Compound & Symmetry & System & Theory & Density of states within about 0.4 eV of the Fermi level [states/eV per atom] \\
\hline
Sr3ScTa2O9 & P-3m1 & neutral Sc antisite on the Sr site (Sc_Sr) (site 1 of 2), 30-site supercell & LDA & 0.332 \\